Computed values

A neutral vacancy on the aluminum sublattice (next to 6 Al and 6 Mo) in Al2C4Mo3Nb3 [P3m1, trigonal] (48-atom simulation cell, with respect to the elemental phases) was studied in r²SCAN, where its formation energy equals 1.75 eV.
Within PBEsol, C7Ta5V2 [R-3m, rhombohedral] is found to have a bulk modulus of 332 GPa.
Within HSE06, Ba2In3Bi2 [C2/m] is found to have a calculated band gap of 0.00 eV.
The (11-20) surface plane of AgLaSeTe [R-3m, rhombohedral] (9.5 Å slab) was studied in HISS (remark: doubtful: it includes the strain energy of another functional's geometry), where its surface energy equals 0.44 J/m².
As substituting for Te (site 3 of 5) in triclinic IrTe2 [P-1] (1 in 30) was studied in HSE06, where its density of states within about 0.4 eV of the Fermi level equals 0.331 states/eV per atom.
Within PBEsol, Cu2LaSb2 [Cmme, orthorhombic] is found to have a density of states within about 0.4 eV of the Fermi level of 0.304 states/eV per atom.
Within PBEsol, AgCa2Ge4Pt3 [P-4m2, tetragonal] is found to have a density of states within about 0.4 eV of the Fermi level of 0.447 states/eV per atom.
Within HSE06, the (101) surface plane of AuCa4Pt [P4/mmm, tetragonal] (4.0 Å slab) is found to have a density of states within about 0.2 eV of the Fermi level of 0.631 states/eV per atom.
Within N12, a neutral cadmium antisite on the zinc site in Cd3Te4Zn [Pm, monoclinic] (32-atom simulation cell, with respect to the elemental phases) (remark: doubtful: it includes the strain energy of another functional's geometry) is found to have a formation energy of -0.07 eV.
Within PBEsol, HfIr9Nb2 [P-3m1, trigonal] is found to have a longitudinal speed of sound in a polycrystal of 5.565 km/s, a transverse speed of sound in a polycrystal of 3.239 km/s and an elastic Debye temperature of 436.0 K.
Within PBEsol, the (101) surface of Pt4AgCu5 [P4/mmm] (10.8 Å film) is found to have a work function of 5.04 eV.
The (110) surface of IrRh [Pmmn] (8.8 Å film) was studied in r²SCAN, where its surface energy equals 2.43 J/m².